r2SCAN with HSE06 band edges run on ferroelectric lithium tantalate, Fe in an interstitial position (Fe_i), at the chemical-potential limit giving the lowest formation energy, Δμ(Fe) = 0 eV (elemental reference) (remark: a lower state may be missing; an unsure finite-size correction; the guest may have taken a host atom's site; not checked against measurements) finished: defect formation energy of the +5 charge state for EF at the valence band edge = -11.64 eV
r2SCAN with HSE06 band edges run on Al7BN8 in Cm, Mn in an interstitial position (Mn_i), atomically ordered alloy, growth limit most favourable to defect formation, manganese chemical potential of -0.09 eV measured from the element (remark: a lower state may be missing; the host itself is unstable; the chemical potentials are unsure; not checked against measurements) finished: defect formation energy of the +2 charge state for EF at the valence band edge = -1.84 eV, defect formation energy of the +1 charge state for EF at the valence band edge = -0.07 eV, defect formation energy of the 0 charge state for EF at the valence band edge = 3.49 eV, defect formation energy of the -1 charge state for EF at the valence band edge = 6.83 eV, defect formation energy of the -2 charge state for EF at the valence band edge = 12.04 eV, defect formation energy of the -3 charge state for EF at the valence band edge = 17.49 eV
r2SCAN with HSE06 band edges run on tetragonal BaTiO3 in P4mm, Cd on Ti's site, in the growth that favours it most, with chemical potentials relative to the elements of -1.42 eV for Cd and -8.88 eV for Ti (remark: the perfect host is probably unstable at 0 K; not checked against measurements) finished: defect formation energy of the 0 charge state for EF at the valence band edge = 2.57 eV, defect formation energy of the -2 charge state for EF at the valence band edge = 3.42 eV, midgap formation energy = 0.11 eV
r2SCAN+rVV10 with HSE06 band edges run on ordered In0.75Al0.25As in P-43m, Li in an interstitial position (Li_i), atomically ordered alloy, growth limit most favourable to defect formation, lithium chemical potential of -0.92 eV measured from the element (remark: a lower state may be missing; not checked against measurements) finished: defect formation energy of the +1 charge state for EF at the valence band edge = -0.61 eV, midgap formation energy = -0.09 eV
r2SCAN+rVV10 with HSE06 band edges run on ordered Ga0.5Al0.5Sb in P-4m2, Zr atom occupying an Al lattice site (Zr_Al), atomically ordered alloy, growth limit most favourable to defect formation, zirconium and aluminum chemical potentials of -1.65 and -0.26 eV, respectively, measured from the elements (remark: not checked against measurements) finished: defect formation energy of the +1 charge state for EF at the valence band edge = 1.98 eV, defect formation energy of the 0 charge state for EF at the valence band edge = 2.64 eV, defect formation energy of the -1 charge state for EF at the valence band edge = 3.83 eV, defect formation energy of the -2 charge state for EF at the valence band edge = 5.78 eV, midgap formation energy = 2.52 eV
r2SCAN with HSE06 band edges run on cubic boron arsenide, Sr atom occupying a B lattice site (Sr_B), best-case growth conditions for incorporation, μ_Sr = -2.88 eV and μ_B = -0.24 eV with the elemental standard states as zero (remark: not converged with the cell's size; not checked against measurements) finished: defect formation energy of the +1 charge state for EF at the valence band edge = 8.14 eV, defect formation energy of the 0 charge state for EF at the valence band edge = 8.53 eV, defect formation energy of the -1 charge state for EF at the valence band edge = 9.53 eV, midgap formation energy = 8.53 eV
r2SCAN with HSE06 band edges run on cubic scandium oxide in Ia-3, As atom occupying an O lattice site (As_O), best-case growth conditions for incorporation, μ_As = 0 eV and μ_O = -4.31 eV with the elemental standard states as zero (remark: not checked against measurements) finished: defect formation energy of the +2 charge state for EF at the valence band edge = -0.93 eV
r2SCAN with HSE06 band edges run on wurtzite beryllium oxide in P6_3mc, Ca atom occupying a Be lattice site (Ca_Be), best-case growth conditions for incorporation, μ_Ca = -5.31 eV and μ_Be = -4.85 eV with the elemental standard states as zero (remark: not converged with the cell's size; not checked against measurements) finished: defect formation energy of the 0 charge state for EF at the valence band edge = 3.85 eV, defect formation energy of the -1 charge state for EF at the valence band edge = 13.19 eV, defect formation energy of the -2 charge state for EF at the valence band edge = 21.95 eV, midgap formation energy = 3.85 eV
r2SCAN with HSE06 band edges run on GaAl3P4 in P-43m, Pd on Al's site, an ordered alloy, in the growth that favours it most, with chemical potentials relative to the elements of -0.74 eV for Pd and -1.12 eV for Al (remark: an unsure finite-size correction; not checked against measurements) finished: defect formation energy of the -3 charge state for EF at the valence band edge = 8.06 eV
r2SCAN+rVV10 with HSE06 band edges run on ordered Mg0.5Zn0.5Se in P-4m2, Si in an interstitial position (Si_i), atomically ordered alloy, growth limit most favourable to defect formation, silicon chemical potential of 0 eV measured from the element (remark: a lower state may be missing; an unsure finite-size correction; not checked against measurements) finished: defect formation energy of the +3 charge state for EF at the valence band edge = 0.08 eV
r2SCAN with HSE06 band edges run on luzonite Ga0.75Al0.25As, Cd atom occupying a Ga lattice site (Cd_Ga), atomically ordered alloy, growth limit most favourable to defect formation, cadmium and gallium chemical potentials of -0.23 and -0.8 eV, respectively, measured from the elements (remark: not checked against measurements) finished: defect formation energy of the -1 charge state for EF at the valence band edge = 1.08 eV, midgap formation energy = 0.25 eV
r2SCAN with HSE06 band edges run on yttrium aluminum garnet (YAG), Co atom occupying an Y lattice site (Co_Y), best-case growth conditions for incorporation, μ_Co = -1.77 eV and μ_Y = -8.43 eV with the elemental standard states as zero (remark: not checked against measurements) finished: defect formation energy of the +2 charge state for EF at the valence band edge = 0.65 eV, defect formation energy of the +1 charge state for EF at the valence band edge = 1.22 eV, defect formation energy of the 0 charge state for EF at the valence band edge = 2.14 eV, defect formation energy of the -1 charge state for EF at the valence band edge = 4.36 eV, defect formation energy of the -2 charge state for EF at the valence band edge = 10.05 eV, midgap formation energy = 1.24 eV
r2SCAN with HSE06 band edges + a polaron self-interaction correction run on ordered Hf0.5Zr0.5O2 in Cmmm, K atom occupying a Hf lattice site (K_Hf), best-case growth conditions for incorporation, μ_K = -2.19 eV and μ_Hf = -9.21 eV with the elemental standard states as zero (remark: the host itself is unstable; the chemical potentials are unsure; not checked against measurements) finished: defect formation energy of the -2 charge state for EF at the valence band edge = 8.43 eV
HSE06 run on monoclinic zirconia in P2_1/c, Mo in an interstitial position (Mo_i), μi = μi(pure element) for every species (remark: a lower state may be missing; a hybrid suits this metal reservoir poorly; not checked against measurements) finished: defect formation energy of the -1 charge state for EF at the valence band edge = 10.26 eV, defect formation energy of the -2 charge state for EF at the valence band edge = 15.34 eV
r2SCAN with HSE06 band edges run on ordered In0.5Al0.5P in P-4m2, Sr atom occupying an Al lattice site (Sr_Al), best-case growth conditions for incorporation, μ_Sr = -2.39 eV and μ_Al = -1.25 eV with the elemental standard states as zero (remark: not converged with the cell's size; not checked against measurements) finished: defect formation energy of the 0 charge state for EF at the valence band edge = 2.67 eV, defect formation energy of the -1 charge state for EF at the valence band edge = 3.18 eV, midgap formation energy = 2.05 eV
r2SCAN with HSE06 band edges run on Al8SbAs7 in F-43m, Si on Al's site, an ordered alloy, on the 16e site with 3 As + 1 Sb neighbours at a mean 2.49 Å, in the growth that favours it most, with chemical potentials relative to the elements of 0 eV for Si and -0.54 eV for Al (remark: not checked against measurements) finished: defect formation energy of the +1 charge state for EF at the valence band edge = -0.29 eV, defect formation energy of the -1 charge state for EF at the valence band edge = 3.53 eV, midgap formation energy = 0.54 eV
r2SCAN with HSE06 band edges run on ordered In0.25Al0.75As in P-43m, Rh atom occupying an Al lattice site (Rh_Al), atomically ordered alloy, growth limit most favourable to defect formation, rhodium and aluminum chemical potentials of -1.3 and -1.03 eV, respectively, measured from the elements (remark: not checked against measurements) finished: defect formation energy of the +2 charge state for EF at the valence band edge = 1.91 eV, defect formation energy of the 0 charge state for EF at the valence band edge = 2.69 eV, defect formation energy of the -1 charge state for EF at the valence band edge = 3.90 eV, defect formation energy of the -2 charge state for EF at the valence band edge = 5.74 eV, defect formation energy of the -3 charge state for EF at the valence band edge = 8.37 eV, midgap formation energy = 2.69 eV
r2SCAN with HSE06 band edges run on B4C (boron carbide) in Cm, Li in an interstitial position (Li_i), at the chemical-potential limit giving the lowest formation energy, Δμ(Li) = -1.25 eV (elemental reference) (remark: a lower state may be missing; not checked against measurements) finished: defect formation energy of the +1 charge state for EF at the valence band edge = 0.09 eV, midgap formation energy = 1.98 eV
r2SCAN with HSE06 band edges run on cubic lanthanum oxide, B atom occupying an O lattice site (B_O), best-case growth conditions for incorporation, μ_B = -0.77 eV and μ_O = -6.12 eV with the elemental standard states as zero (remark: not checked against measurements) finished: defect formation energy of the +4 charge state for EF at the valence band edge = -11.50 eV, defect formation energy of the +3 charge state for EF at the valence band edge = -8.29 eV, defect formation energy of the +2 charge state for EF at the valence band edge = -4.96 eV, defect formation energy of the +1 charge state for EF at the valence band edge = -0.89 eV, defect formation energy of the 0 charge state for EF at the valence band edge = 2.93 eV, defect formation energy of the -1 charge state for EF at the valence band edge = 7.09 eV
r2SCAN with HSE06 band edges run on cubic gallium phosphide, Bi atom occupying a P lattice site (Bi_P), best-case growth conditions for incorporation, μ_Bi = -0.05 eV and μ_P = -1.05 eV with the elemental standard states as zero (remark: not checked against measurements) finished: defect formation energy of the 0 charge state for EF at the valence band edge = 0.95 eV, defect formation energy of the -2 charge state for EF at the valence band edge = 6.21 eV, midgap formation energy = 0.95 eV
r2SCAN with HSE06 band edges run on zircon-type ZrSiO4, Mn atom occupying a Si lattice site (Mn_Si), best-case growth conditions for incorporation, μ_Mn = -4 eV and μ_Si = -7.11 eV with the elemental standard states as zero (remark: a lower state may be missing; not checked against measurements) finished: defect formation energy of the +3 charge state for EF at the valence band edge = -1.67 eV
r2SCAN with HSE06 band edges run on ordered Ga0.75Al0.25P in P-43m, I atom occupying a P lattice site (I_P), atomically ordered alloy, growth limit most favourable to defect formation, iodine and phosphorus chemical potentials of -1.06 and -1.05 eV, respectively, measured from the elements (remark: not converged with the cell's size; not checked against measurements) finished: defect formation energy of the +2 charge state for EF at the valence band edge = 0.10 eV, defect formation energy of the +1 charge state for EF at the valence band edge = 1.97 eV, defect formation energy of the 0 charge state for EF at the valence band edge = 3.61 eV, midgap formation energy = 2.39 eV
HSE06 run on ordered Mg0.75Cd0.25Te in P-43m, P atom occupying a Mg lattice site (P_Mg), ordered compound, μi set to the pure elements (remark: not checked against measurements) finished: defect formation energy of the -2 charge state for EF at the valence band edge = 8.79 eV
r2SCAN with HSE06 band edges run on ordered Sc0.125Al0.875N in Cm, Au atom occupying a Sc lattice site (Au_Sc), atomically ordered alloy, growth limit most favourable to defect formation, gold and scandium chemical potentials of 0 and -3.33 eV, respectively, measured from the elements (remark: the host itself is unstable; the chemical potentials are unsure; not checked against measurements) finished: defect formation energy of the +2 charge state for EF at the valence band edge = 2.92 eV, defect formation energy of the +1 charge state for EF at the valence band edge = 3.46 eV, defect formation energy of the 0 charge state for EF at the valence band edge = 5.14 eV, defect formation energy of the -1 charge state for EF at the valence band edge = 7.60 eV, defect formation energy of the -2 charge state for EF at the valence band edge = 10.63 eV, midgap formation energy = 4.93 eV